When Si (Fd-3m) is measured, the density is 2328 kg/m³ (300 K, n-type). According to DFT (PBEsol), silicon in Cmmm has a D_calc of 3.159 g/cm³, an average nearest-neighbor distance of 2.465 Å, a unit cell dimension a of 2.644 Å, a b lattice parameter of 4.530 Å, a lattice constant c of 2.465 Å and an average first-shell bond length around the Si site of 2.666 Å.
At the r2SCAN meta-GGA level, TlLi2PO4 in I-42m shows a D_calc of 5.204 g/cm³, an average nearest-neighbor distance of 1.837 Å, a unit cell dimension a of 5.260 Å, a lattice constant c of 7.225 Å and a mean bond length between the P site and its 4 nearest neighbours of 1.552 Å.
At the rVV10 level, PbS2 in R-3m shows a D_calc of 6.158 g/cm³, an average nearest-neighbor distance of 2.797 Å, a unit cell dimension a of 4.023 Å, a lattice constant c of 46.99 Å and a mean bond length between the Pb site and its 6 nearest neighbours of 2.801 Å.
According to r2SCAN meta-GGA, Zn5Mg2S5Te2 in R3m has a D_calc of 4.086 g/cm³, an average nearest-neighbor distance of 2.418 Å, a unit cell dimension a of 4.025 Å, a lattice constant c of 68.75 Å and a mean bond length between the Mg site and its 4 nearest neighbours of 2.451 Å.